Simulation summary

phonons alone in r2SCAN, at 300 K predicts that B2Co2La (space group I4/mmm) has an electron mean free path λ at 300 K (r2SCAN, with any SOC correction) of 6.9 nm and a phonon contribution to the electrical resistivity at 300 K at the r2SCAN level, with any spin-orbit coupling (SOC) correction included of 23.23 μΩ-cm. r2SCAN+rVV10 predicts that HgTe3Zn2 (space group Cc) has a BTE-calculated LTC along the a axis at 300 K using r2SCAN of 1.75 W/mK, a κ_ph(300 K) parallel to b from the Peierls–Boltzmann equation at the r²SCAN level of 1.46 W/mK, a lattice thermal conductivity κ_L in the c direction at 300 K from the phonon BTE with the r2SCAN functional of 1.75 W/mK, a thermal-conductivity-weighted median phonon mean free path at 300 K from r2SCAN BTE calculations of 95.0 nm, an isotopically pure average lattice thermal conductivity at 300 K (r2SCAN, BTE) of 1.68 W/mK and a four-phonon contribution to the total scattering rate of heat-carrying phonons at 300 K (BTE, r2SCAN) of 24.2 %. r²SCAN gives the (001) face of As2CuGa3Te2 (space group P-4m2) (remark: may be polar) a surface energy σ of 0.98 J/m^2. r²SCAN gives O2Sr (space group Immm) a density ρ of 4.35 g/cc, an E_compound − E_competing phases of 23 meV per atom and a cohesive energy of 4.55 eV/atom. When O2Sr (tetragonal, I4/mmm) is measured, the density is 4.78 g/cm³ (298 K). r²SCAN gives the (231) face of Fe4Ge (space group I4/m) a surface energy σ of 1.96 J/m^2. r²SCAN gives NaS2Sc (space group R-3m) a magnetic moment per atom of 0.00 Bohr magnetons per atom. r2SCAN, with independent particles predicts that Ca2Co2GeN (space group Immm) has a k (film, λ = 248 nm) of 1.48 and a n (film, λ = 248 nm) of 1.75. r²SCAN gives the (10-11) face of Ir3Tc (space group P63/mmc) an E_vac − E_F of 4.77 eV. HSEsol, of the electrons alone, at long wavelengths predicts that AsBa2Cl (space group I41/amd) has a linear birefringence of 0.065 and a refractive index of 2.434. r2SCAN+rVV10 predicts that monoclinic Cu2S3Si has a maximum M_2 (longitudinal acoustic mode) of 33.03 10⁻¹⁵ s³/kg, a largest Brillouin scattering figure of merit n⁷p²/ρv of 556.1 10⁻⁹ m² s/kg, an orientation-averaged dn/dp of 0.80 10⁻³ per GPa and a maximum stress-optic coefficient of 35.8 per TPa. r²SCAN predicts that rhombohedral Al4C3 (space group R-3m) has a BTE-calculated LTC along the a axis at 300 K using r2SCAN of 28.53 W/mK, a κ_ph(300 K) parallel to b from the Peierls–Boltzmann equation at the r²SCAN level of 28.53 W/mK, a lattice thermal conductivity κ_L in the c direction at 300 K from the phonon BTE with the r2SCAN functional of 28.27 W/mK, a thermal-conductivity-weighted median phonon mean free path at 300 K from r2SCAN BTE calculations of 53.9 nm, an isotopically pure average lattice thermal conductivity at 300 K (r2SCAN, BTE) of 28.49 W/mK and a four-phonon contribution to the total scattering rate of heat-carrying phonons at 300 K (BTE, r2SCAN) of 4.1 %. HSE predicts that Cu2GeMgTe4 (space group I-42m) has a volume per atom of 28.6 Å^3/atom.